Cl substituting for Si at the (211) twin boundary in C11b MoSi₂, one Si atom replaced by solute per 0.85 nm² of GB, 1.2 Å from the boundary plane
functional: DFT-r2SCAN
remark: not checked against measurements
E_seg relative to a substitutional site in bulk MoSi₂ (negative if bound): -1.62 eV